Computed values

## Al1 B3 N4 [Imm2]
PBE+D3(BJ) results
unit cell dimension a: 2.639 angstrom
b-axis lattice constant: 12.71 angstrom
lattice parameter c: 4.706 angstrom
ρ_calc: 2.428 g cm⁻³
mean nearest-neighbour (NN) spacing: 1.499 angstrom
d_min(Al–first shell): 1.660 angstrom

## PbGe [F-43m], -0.8% uniaxial strain along [111]
PBEsol results
unit cell dimension a: 6.299 angstrom
ρ_calc: 7.436 g cm⁻³
mean nearest-neighbour (NN) spacing: 2.722 angstrom
d_min(Ge–first shell): 2.722 angstrom
first-shell Ge bond distance (max.): 2.730 angstrom
average lateral strain: 0.174 %